{"compound": "CuNbO3", "space_group": "No. 167", "system": "(0001) plane strained biaxially by +1%", "method": "DFT-PBE", "remark": "doubtful", "out-of-plane strain normal to (0001) [%]": -1.160}